DFT results

[PBE] cubic perovskite lead titanate: ΔEf = -2.31 eV/atom [experiment: PbTiO3 (distorted CaTiO3 type, P4mm): formation enthalpy = -286.5 kcal/mol (298 K)]
[SCAN] antiperovskite CCo₃Mg (remark: doubtful: it includes the strain energy of another functional's geometry): ΔEf = 0.03 eV/atom
[MACE-MPA-0+D3(BJ) (machine-learned potential)] GaInO₆Sc₂ (P-6m2, hexagonal): ΔEf = -2.76 eV/atom
[MACE-MPA-0 (machine-learned potential)] ReSSe (P-3m1, trigonal) (remark: doubtful: it includes the strain energy of another functional's geometry): ΔEf = -0.18 eV/atom
[LDA] TaTi₂ (P3m1, trigonal): ΔEf = 0.07 eV/atom
[PBEsol] GeO₄Zr (R-3m, rhombohedral): ΔEf = -2.25 eV/atom
[r2SCAN] CsK₅S₆ (Amm2, orthorhombic) (remark: doubtful: it includes the strain energy of another functional's geometry): ΔEf = -1.12 eV/atom
[LDA] θ-dinickel silicide (remark: doubtful: it includes the strain energy of another functional's geometry): ΔEf = -0.59 eV/atom [experiment: Ni2Si (δ, orthorhombic, Pnma): formation enthalpy = -33.6 kcal/mol]